Computed values

[B3LYP-D4/C-PCM] transition state 3 along the aqueous-phase H2O2 oxidation pathway of the Si-Sn bond in cluster SiF3-SnH3, representing SiGeSn, 3 further explicit waters, etchant at 1 mol/L, multistep oxidation; at this point: Sn-O forms, Si-Sn breaks, O-O breaks and H transfer: Si(central)–Sn(leaving) bond length = 2.680 angstrom, imaginary-mode frequency νi (magnitude) = 290 cm^-1